When the (C<sub>Si</sub>–C<sub>i</sub>) defect complex in Si-I (charge 0, D2d symmetry, local vibrational mode: the 3rd highest of 3) is calculated with RPBE at r2SCAN's lattice (remark: the ground state's spin is unsure), the harmonic wavenumber (64-site cell, one k-point) is 536 cm-1.